Computed values

SnZnRh4Sc2 (R-3m, No. 166) | DFT (r2SCAN) (remark: metallic, and in good metals electrons carry most of the heat) | ratio of bulk to shear moduli (K/G): 2.07 | longitudinal wave velocity: 5.57 km/s | transverse acoustic velocity: 3.02 km/s | average elastic wave velocity vm: 3.37 km/s | θ_Debye: 402 K | minimum phonon thermal conductivity: 1.0 W/mK